Compound, System, Method, Mean separation of the defect's oxygen atom from 2 neighbouring carbon atoms [Å], Beryllium–oxygen bond distance in the defect center [Å], net spin magnetic moment [μ_B]
cubic diamond (carbon), "O(C)-Be(C), charge -1, Cs symmetry", r²SCAN, 1.457, 1.616, 1